Simulation summary

α-quartz SiO2 (P3121)
functional: HSE06@PBE
calculated energy band gap: 7.67 eV
experiment: band gap = 9.0 eV (quartz, approximate)

Al3InN4 (P-43m, No. 215)
functional: PBE0
calculated energy band gap: 4.50 eV

NaCl, (001) surface slab, ca. 14 Å thick, outermost sodium exchanged for potassium
functional: HSE06@PBE
calculated energy band gap: 5.86 eV

HfNbW2C3 (R3m, No. 160)
functional: DFT-PBE
calculated energy band gap: 0.00 eV

(110)-oriented D03 Fe3Co surface (Fm-3m, No. 225), film thickness 8.0 Å
functional: r2SCAN+rVV10
calculated energy band gap: 0.00 eV

chalcopyrite CuInS2 (I-42d), (110) surface, 5.8 Å film
functional: HSE03
calculated energy band gap: 1.75 eV
experiment: bulk CuInS2 (I-42d): band gap = 1.57 eV

KO4Cl (Pnma, No. 62)
functional: HSE06@PBE
calculated energy band gap: 7.86 eV
experiment: band gap = 6.0 eV (approximate value)

SnGe2SeTe2 (Cm), (010) surface, 4.2 Å film
functional: HSE06@PBE
calculated energy band gap: 1.18 eV

(11-20)-oriented wurtzite SnC surface (P63mc, No. 186), H-terminated 5.3 Å slab
functional: HSE06@PBE
calculated energy band gap: 3.84 eV

(11-20)-oriented TlAlPAs surface (P3m1, No. 156), film thickness 6.2 Å
functional: HSE06+D3(BJ)
calculated energy band gap: 1.05 eV

GeSb2Se2Te2 (R3m, No. 160)
functional: rVV10
calculated energy band gap: 0.34 eV

ScGa2AlO6 (R3, No. 146)
functional: DFT-PBE
calculated energy band gap: 3.48 eV